Calculated properties

Crystal	Symmetry	System	Method	Remark	Result
wurtzite aluminium nitride	P6_3mc, #186	Be-S pair (Be_{Al}–S_{N}), charge 0, atom: Be with 3 N at 1.76 to 1.77 Å and 1 S at 2.12 Å, part of the defect	r2SCAN ΔSCF	such values missed their lab check, which had only other elements	Be 1s core-level binding energy shift relative to substitutional Be on the Al site in charge state -1 0.42 eV
zincblende indium monophosphide	-	Be-Sn pair (Be_{In}–Sn_{In}), charge 0, atom: Be with 4 P at 2.23 to 2.30 Å, part of the defect	r2SCAN ΔSCF	such values missed their lab check, which had only other elements; one k-point can split like atoms by about 0.3 eV	Be 1s core-level binding energy shift relative to substitutional Be on the In site in charge state -1 0.32 eV
cubic boron monoarsenide	-	Be-Si pair (Be_{B}–Si_{B}), charge 0, atom: Be with 4 As at 2.13 Å, part of the defect	HSE06 ΔSCF on r2SCAN geometries	such values missed their lab check, which had only other elements; one k-point can split like atoms by about 0.3 eV	Be 1s core-level binding energy shift relative to substitutional Be on the B site in charge state -1 0.51 eV